Simulation summary

We ran rev-vdW-DF2 on the band of the Si-O stretch of OH bonded to Si (mixed with the motion of the slab's own bonds; one mode per cell) at the reacting site after the step O-MoCl3(OH)* + H2O → O-MoCl2(OH)2* + HCl (earlier: MoCl5 binds at O-H and loses Cl as HCl, then H2O replaces the grafted group's Cl with OH, releasing HCl) on (101)-oriented alpha-cristobalite SiO2 with 4.9 Q3 Si-OH surface sites per nm² (1.6 nm² per periodic cell) (remark: not checked against measurements; the product may have lower forms) and found that its out-of-plane IR intensity per cell is 26 km/mol. We ran PBEsol on the band of the twist of CH2 bonded to C and N (the higher in wavenumber of 2 such; one mode per cell) at the reacting site before the step N-Hf(NH2)(NEtMe)2* + NH3 → N-Hf(NH2)2(NEtMe)* + HNEtMe (earlier: Hf(NEtMe)4 binds at N-H and loses NEtMe as HNEtMe, then NH3 replaces the grafted group's NEtMe with NH2, releasing HNEtMe) on β-Si3N4(0001) with 6.0 NH2/nm² and 6.0 NH/nm² (1.5 nm² per periodic cell) (remark: not checked against measurements; rough, from few k-points) and found that its IIR per cell (in-plane, x + y) is 1.6 km/mol. When the band of the Al-O stretch of O bonded to Al, In and Zn (mixed with the Zn-O stretch of O bonded to Al, In and Zn; the higher in wavenumber of 2 such; one mode per cell) at the reacting site after the step O-H* + O-AlCl2* → (O)2AlCl* + HCl (earlier: AlCl3 monomer binds at O-H and loses Cl as HCl) on amorphous InGaZnO4 with 6.9 OH per nm² (1.2 nm² cell) is calculated with r2SCAN+rVV10 (remark: not checked against measurements; one small patch, and a learned potential made the glass; other bonds also changed, which the equation doesn't show; the product may have lower forms), the out-of-plane IR intensity per cell is 54 km/mol. When the band of the skeletal bend at CH bonded to two C and Ru (mixed with the antisymmetric Ru-C stretch of CH bonded to two C and Ru; 2 modes per cell) at the reacting site after the step O-H* + RuCp2 → O-Ru(C5H5)* + CpH on hydroxylated monoclinic HfO2(-111), with 2.3 terminal OH and 2.3 bridging OH per nm² (1.3 nm² cell) is calculated with PBEsol (remark: not checked against measurements; the product may have lower forms), the out-of-plane IR intensity per cell is 18 km/mol. When the band of the Si-Si stretch of SiH3 bonded to Si (mixed with the motion of the slab's own bonds; one mode per cell) at the reacting site after the step Si2H6(g) → SiH3* + SiH3* (at two bonded surface atoms (bare Si and bare Ge)) on otherwise H-covered Si(110) (1.3 nm² cell) is calculated with rev-vdW-DF2 (remark: not checked against measurements; the product may have lower forms; less sure, as it couples to atoms that were held), the out-of-plane IR intensity per cell is 0.0 km/mol. When the band of the antisymmetric C-H stretch of CH3 bonded to In (4 modes per cell) at the reacting site after the step InMe3 → InMe2* + Me* on bare Ru(0001) (1.0 nm² cell) is calculated with PBEsol (remark: not checked against measurements; the product may have lower forms), the out-of-plane IR intensity per cell is 4.0 km/mol.